DFT results

At the r²SCAN+U shifted to the HSE06 gap level, PbCdMn2F8 (Cmmm) shows a refractive index in the long-wavelength limit of 1.60, a high-frequency dielectric constant of 2.55, a real part of the complex refractive index at 589 nm of 1.62, an optical anisotropy Δn in the long-wavelength limit of 0.031, a Δn at 589 nm of 0.033 and a V-number of 40.